DFT results

HSE06+SOC run on rhombohedral MgO3Pt (#161), conduction-band electrons finished: largest ratio of power factor to scattering time at 300 K = 27 ×10¹⁰ W/(m K² s), largest ratio of power factor to scattering time at 600 K = 61 ×10¹⁰ W/(m K² s), largest ratio of power factor to scattering time at 900 K = 82 ×10¹⁰ W/(m K² s)
r2SCAN+SOC run on cotunnite-type plumbous bromide (#62), conduction-band electrons finished: largest ratio of power factor to scattering time at 300 K = 12 ×10¹⁰ W/(m K² s), largest ratio of power factor to scattering time at 600 K = 22 ×10¹⁰ W/(m K² s), largest ratio of power factor to scattering time at 900 K = 30 ×10¹⁰ W/(m K² s)
r2SCAN+SOC run on orthorhombic P3Rb2 (#69), valence-band holes (remark: The undoped crystal's own electrons and holes change the coefficient by 10 μV/K or more up to 10¹⁸ per cm³ at 900 K, and the second set's often at heavier doping and lower temperature too. Those values hang on the gap, and on giving electrons and holes the same relaxation time. r2SCAN usually makes a gap too narrow. HSE06 gives these bands a gap of 1.35 eV) finished: largest ratio of power factor to scattering time at 300 K = 4.0 ×10¹⁰ W/(m K² s), largest ratio of power factor to scattering time at 600 K = 10 ×10¹⁰ W/(m K² s), largest ratio of power factor to scattering time at 900 K = 15 ×10¹⁰ W/(m K² s)
r2SCAN+SOC run on trigonal CaNbO6V (#163), valence-band holes finished: absolute Seebeck coefficient S(T = 600 K) at doping level N = 1e+18 cm⁻³ = 812 μV K⁻¹, absolute Seebeck coefficient S(T = 600 K) at doping level N = 1e+19 cm⁻³ = 614 μV K⁻¹, absolute Seebeck coefficient S(T = 600 K) at doping level N = 1e+20 cm⁻³ = 416 μV K⁻¹, absolute Seebeck coefficient S(T = 600 K) at doping level N = 1e+21 cm⁻³ = 219 μV K⁻¹
r²SCAN run on trigonal HfInO6Sb (#163), at 600 K finished: third- to second-order force ratio F3/F2 in percent at classical thermal displacements = 19, percent 4-phonon contribution to τ⁻¹ of heat-carrying phonons = 7, coherence contribution to lattice thermal conductivity in percent = 11
r²SCAN run on FrY3F10 (Fm-3m) finished: 1D u_rms(Fr) at 0 K = 0.034 angstrom, 1D u_rms(Y) at 0 K = 0.035 angstrom, 1D u_rms(F) at 0 K = 0.062 angstrom
PBEsol+SOC run on hexagonal NRe3 (#187) finished: relative increase in electrical resistivity with temperature at 300 K = 0.41 % per K, specific electrical resistance at 77 K = 1.6 μΩ·cm, 300 K resistivity of a 8 nm line along the most conductive of the three axes = 15 μΩ·cm, current-weighted MFP at 300 K = 6.5 nm, τ_Drude (300 K) = 9.4 fs, electron thermal conductivity ke at 300 K (WF law) = 52 W/m-K
r2SCAN+U run on rhombohedral MgMn3O7 (#148) finished: F_vib(50 K) = 81 meV per atom, F_vib(100 K) = 81 meV per atom, F_vib(200 K) = 76 meV per atom, F_vib(298 K) = 65 meV per atom, F_vib(600 K) = -2 meV per atom, F_vib(1000 K) = -143 meV per atom
r²SCAN run on triclinic Al2BaS6Si (#1) finished: enthalpy of formation = -1.44 eV/atom
r2SCAN+U and HSE06 run on trigonal CoF6NiZn (#163) finished: highest infrared-active longitudinal optical mode frequency = 518 cm⁻¹
r²SCAN run on alpha-anhydrous beryllium sulfate finished: 1D u_rms(Be) at 0 K = 0.061 angstrom, 1D u_rms(S) at 0 K = 0.041 angstrom, 1D u_rms(O) at 0 K = 0.059 angstrom
r2SCAN+U run on mullite-type Bi2Fe4O9 finished: minimum Fe–O interatomic distance = 1.82 angstrom, minimum Bi–O interatomic distance = 2.13 angstrom
r²SCAN run on pyrochlore samarium zirconate (remark: without LO-TO splitting) finished: ω_max(Γ) = 763 cm⁻¹
r2SCAN+rVV10 run on molybdic anhydride-II, at 600 K finished: median group velocity vg of the heat carriers in the most thermally resistive direction = 2.0 km s⁻¹, median relaxation time of heat-carrying phonons along the lowest-κ direction = 4.6 ps
r²SCAN run on Heusler YAu2In (Fm-3m) finished: average Y vibrational frequency ωav = 139 cm⁻¹, average Au vibrational frequency ωav = 57 cm⁻¹, average In vibrational frequency ωav = 97 cm⁻¹
r²SCAN run on YScO2S (P4mm) finished: max. longitudinal piezo coefficient e = 0.43 C/m², largest longitudinal piezoelectric charge coefficient = 4.7 pC/N, maximum piezoelectric strain constant in shear = 10.4 pC/N, magnitude of the hydrostatic piezoelectric coefficient dh = 2.5 pC/N, maximum longitudinal piezoelectric voltage coefficient = 43.1 mV m/N, maximum k_t² = 1.4 %